{"compound": "triclinic Fe2CuH2As2O10", "space_group": "P-1, No. 2", "method": "HSE06", "sizes of the largest moments within atomic spheres (Fe) [μB]": 3.93, "sizes of the largest moments within atomic spheres (Cu) [μB]": 0.72, "sizes of the largest moments within atomic spheres (O) [μB]": 0.31}
{"compound": "orthorhombic WNb6Ta5", "space_group": "Immm, No. 71", "method": "r²SCAN", "reflectance (450 nm) [%]": 50, "reflectance (550 nm) [%]": 48, "reflectance (633 nm) [%]": 50, "reflectance (650 nm) [%]": 51}